Relaxed structures from a DFT study of HCO adsorbed on Ru(10-15) precovered with 1.8 PhEt per nm²

They can include metastable forms and reference structures, such as a clean host or a free molecule. Learned potentials proposed many of the starting structures, and made any amorphous part.

A slab (C25H31ORu100), relaxed in rev-vdW-DF2 with the first 50 atoms held:
157
Lattice="14.2115 0 0 -6.4626 11.9131 0 0 0 25" pbc="T T F"
Ru 7.378 0.919 6
Ru 6.086 3.301 6
Ru 4.793 5.684 6
Ru 3.501 8.067 6
Ru 2.208 10.449 6
Ru 0.273 0.148 6.134
Ru -1.02 2.53 6.134
Ru -2.312 4.913 6.134
Ru -3.605 7.296 6.134
Ru -4.897 9.678 6.134
Ru 4.793 1.058 6.803
Ru 3.501 3.441 6.803
Ru 2.208 5.824 6.803
Ru 0.916 8.206 6.803
Ru -0.377 10.589 6.803
Ru 11.899 0.287 6.937
Ru 10.607 2.67 6.937
Ru 9.314 5.053 6.937
Ru 8.022 7.435 6.937
Ru 6.729 9.818 6.937
Ru 2.208 1.198 7.607
Ru 0.916 3.581 7.607
Ru -0.377 5.963 7.607
Ru -1.669 8.346 7.607
Ru -2.962 10.729 7.607
Ru 9.314 0.427 7.741
Ru 8.022 2.81 7.741
Ru 6.729 5.192 7.741
Ru 5.437 7.575 7.741
Ru 4.144 9.957 7.741
Ru -0.377 1.338 8.411
Ru -1.669 3.72 8.411
Ru -2.962 6.103 8.411
Ru -4.254 8.485 8.411
Ru -5.547 10.868 8.411
Ru 6.729 0.567 8.544
Ru 5.437 2.949 8.544
Ru 4.144 5.332 8.544
Ru 2.852 7.714 8.544
Ru 1.559 10.097 8.544
Ru 11.25 1.477 9.214
Ru 9.957 3.86 9.214
Ru 8.665 6.242 9.214
Ru 7.372 8.625 9.214
Ru 6.08 11.008 9.214
Ru 4.144 0.706 9.348
Ru 2.852 3.089 9.348
Ru 1.559 5.471 9.348
Ru 0.267 7.854 9.348
Ru -1.026 10.237 9.348
Ru 8.665 1.615 10.027
Ru 7.377 4 10.012
Ru 6.09 6.39 10.019
Ru 4.803 8.767 10.008
Ru 3.497 11.151 10.008
Ru 1.573 0.851 10.123
Ru 0.282 3.234 10.136
Ru -1.022 5.609 10.125
Ru -2.308 7.996 10.115
Ru -3.598 10.387 10.13
Ru 6.088 1.761 10.764
Ru 4.793 4.149 10.768
Ru 3.489 6.521 10.779
Ru 2.212 8.902 10.783
Ru 0.91 11.287 10.782
Ru 13.193 0.984 10.943
Ru 10.59 5.744 10.916
Ru 9.304 8.12 10.922
Ru 11.888 3.347 10.954
Ru 8.004 10.527 10.952
Ru 3.479 1.889 11.643
Ru 2.186 4.283 11.626
Ru 0.878 6.648 11.63
Ru -0.401 9.042 11.645
Ru -1.705 11.411 11.608
Ru 10.581 1.128 11.702
Ru 9.291 3.497 11.716
Ru 7.985 5.864 11.744
Ru 6.706 8.26 11.731
Ru 5.411 10.632 11.719
Ru 0.929 2.048 12.318
Ru -0.403 4.387 12.327
Ru -3.017 9.202 12.327
Ru -4.276 11.528 12.329
Ru -1.72 6.804 12.37
Ru 6.657 3.644 12.456
Ru 5.406 6.015 12.461
Ru 4.119 8.413 12.466
Ru 2.824 10.75 12.451
Ru 7.995 1.252 12.571
Ru 11.298 4.59 13.128
Ru 9.949 6.986 13.123
Ru 8.701 9.35 13.066
Ru 12.61 2.175 13.156
Ru 4.139 3.815 13.248
Ru 1.634 8.546 13.212
Ru 7.451 11.713 13.175
Ru 5.38 1.448 13.27
Ru 2.882 6.228 13.322
Ru 0.296 10.857 13.293
C -1.7 6.942 14.585
C 7.843 1.941 14.748
H -0.731 7.425 14.748
H 4.727 11.33 14.651
C 8.432 0.645 14.772
H 9.516 0.583 14.848
H 8.496 2.817 14.797
C -2.889 7.756 14.818
C 12.087 0.001 14.865
C -1.795 5.521 14.903
H -2.743 8.841 14.923
C 3.306 5.407 15.027
C 11.97 1.423 15.082
H 2.343 1.745 15.066
C 6.44 2.103 15.116
H 1.406 3.242 15.112
H -0.859 5.008 15.135
H 7.235 7.09 15.12
C 9.98 5.766 15.221
C 6.81 11.197 15.181
C 1.221 11.37 15.206
C 0.27 0.038 15.34
C 0.228 1.46 15.308
C -1.026 2.154 15.302
O 4.053 4.385 15.26
C 11.164 4.934 15.257
C 10.079 7.197 15.265
H 8.936 9.017 15.286
C 5.659 0.941 15.386
H 11.003 1.847 15.361
H 1.286 8.403 15.379
H 6.765 10.125 15.37
C -0.199 11.539 15.364
H 6.096 3.078 15.465
H 9.027 5.303 15.479
C 1.49 2.239 15.564
H 2.995 10.212 15.55
H -5.258 11.46 15.618
H -1.044 3.159 15.723
H 11.116 3.978 15.784
H -0.778 10.725 15.812
H 4.682 1.056 15.865
H 2.735 5.794 15.911
C 9.022 8.076 15.898
C 2.015 10.373 16.036
C 7.645 7.445 16.08
C 1.379 9.018 16.308
H 6.938 8.176 16.499
H 0.37 9.095 16.738
H 7.685 6.597 16.78
H 9.403 8.433 16.876
H 2.004 8.429 16.995
H 2.227 10.862 17.008
C 1.776 2.372 17.069
H 2.701 2.948 17.221
H 1.898 1.385 17.539
H 0.954 2.892 17.586

A slab (C25H31ORu100), relaxed in rev-vdW-DF2 with the first 50 atoms held:
157
Lattice="14.2115 0 0 -6.4626 11.9131 0 0 0 25" pbc="T T F"
Ru 7.378 0.919 6
Ru 6.086 3.301 6
Ru 4.793 5.684 6
Ru 3.501 8.067 6
Ru 2.208 10.449 6
Ru 0.273 0.148 6.134
Ru -1.02 2.53 6.134
Ru -2.312 4.913 6.134
Ru -3.605 7.296 6.134
Ru -4.897 9.678 6.134
Ru 4.793 1.058 6.803
Ru 3.501 3.441 6.803
Ru 2.208 5.824 6.803
Ru 0.916 8.206 6.803
Ru -0.377 10.589 6.803
Ru 11.899 0.287 6.937
Ru 10.607 2.67 6.937
Ru 9.314 5.053 6.937
Ru 8.022 7.435 6.937
Ru 6.729 9.818 6.937
Ru 2.208 1.198 7.607
Ru 0.916 3.581 7.607
Ru -0.377 5.963 7.607
Ru -1.669 8.346 7.607
Ru -2.962 10.729 7.607
Ru 9.314 0.427 7.741
Ru 8.022 2.81 7.741
Ru 6.729 5.192 7.741
Ru 5.437 7.575 7.741
Ru 4.144 9.957 7.741
Ru -0.377 1.338 8.411
Ru -1.669 3.72 8.411
Ru -2.962 6.103 8.411
Ru -4.254 8.485 8.411
Ru -5.547 10.868 8.411
Ru 6.729 0.567 8.544
Ru 5.437 2.949 8.544
Ru 4.144 5.332 8.544
Ru 2.852 7.714 8.544
Ru 1.559 10.097 8.544
Ru 11.25 1.477 9.214
Ru 9.957 3.86 9.214
Ru 8.665 6.242 9.214
Ru 7.372 8.625 9.214
Ru 6.08 11.008 9.214
Ru 4.144 0.706 9.348
Ru 2.852 3.089 9.348
Ru 1.559 5.471 9.348
Ru 0.267 7.854 9.348
Ru -1.026 10.237 9.348
Ru 8.665 1.621 10.016
Ru 7.372 4 10.025
Ru 6.084 6.385 10.005
Ru 4.796 8.776 10.007
Ru 3.506 11.151 10.018
Ru 1.573 0.855 10.13
Ru 0.278 3.232 10.118
Ru -1.016 5.614 10.132
Ru -2.308 7.998 10.131
Ru -3.599 10.381 10.12
Ru 6.079 1.754 10.772
Ru 4.793 4.144 10.773
Ru 3.497 6.535 10.78
Ru 2.194 8.907 10.775
Ru 0.92 11.286 10.764
Ru 11.898 3.365 10.95
Ru 9.303 8.127 10.918
Ru 8.016 10.503 10.923
Ru 13.172 0.992 10.952
Ru 10.597 5.729 10.959
Ru 3.46 1.892 11.608
Ru 2.19 4.26 11.649
Ru 0.881 6.649 11.629
Ru -0.392 9.032 11.628
Ru -1.686 11.417 11.642
Ru 10.57 1.105 11.719
Ru 9.29 3.512 11.701
Ru 8.002 5.881 11.711
Ru 6.694 8.256 11.74
Ru 5.411 10.644 11.73
Ru 0.89 2.004 12.328
Ru -0.366 4.423 12.317
Ru -1.693 6.764 12.33
Ru -4.311 11.586 12.33
Ru 5.379 6.034 12.448
Ru -3.002 9.187 12.379
Ru 7.979 1.2 12.457
Ru 4.122 8.4 12.465
Ru 2.816 10.783 12.463
Ru 6.7 3.638 12.562
Ru 10.009 6.978 13.128
Ru 8.66 9.369 13.124
Ru 7.409 11.732 13.066
Ru 12.615 2.173 13.17
Ru 11.323 4.553 13.165
Ru 2.866 6.235 13.211
Ru 5.426 1.349 13.263
Ru 4.102 3.876 13.306
Ru 1.617 8.554 13.326
Ru 0.285 10.944 13.251
H 9.865 1.746 14.592
C -3.006 9.304 14.605
C 6.658 4.248 14.726
C 10.753 2.339 14.825
H 8.246 2.784 14.824
C 7.168 2.919 14.77
H 7.368 5.079 14.789
H -2.035 9.771 14.805
C -4.186 10.136 14.824
H 0.832 4.458 14.939
C -3.135 7.883 14.924
H -4.024 11.219 14.927
C 10.629 3.758 15.049
C 1.131 9.314 15.04
C 11.937 1.627 15.15
H 5.922 9.52 15.145
C 6.332 1.803 15.172
C 5.279 4.523 15.157
H 5.514 6.657 15.162
H -2.218 7.355 15.184
C 8.642 8.172 15.216
O 0.592 10.466 15.247
H 11.894 0.55 15.315
H 9.651 4.178 15.293
C 9.808 7.317 15.254
C 8.77 9.599 15.267
H 7.64 11.43 15.275
C 4.935 2.051 15.355
C -1.081 2.387 15.377
C 4.428 3.406 15.421
C -2.384 4.488 15.368
H 2.998 6.33 15.37
H -0.297 6.609 15.351
C -1.137 3.807 15.466
H 7.679 7.726 15.467
H 6.803 0.917 15.601
H -0.16 1.886 15.679
H 4.309 1.259 15.779
C 0.141 4.531 15.809
H -2.457 5.49 15.782
C 5.099 5.873 15.826
H 9.736 6.358 15.774
H 3.473 3.568 15.93
H 1.224 8.669 15.947
C 7.726 10.495 15.896
C 6.346 9.874 16.098
C 0 5.992 16.214
C 3.694 6.265 16.243
H 5.65 10.611 16.526
H 0.638 3.957 16.614
H 0.963 6.38 16.569
H 5.743 5.864 16.73
H 3.687 7.262 16.707
H 6.392 9.028 16.801
H 3.25 5.546 16.948
H 8.117 10.861 16.866
H -0.731 6.128 17.026
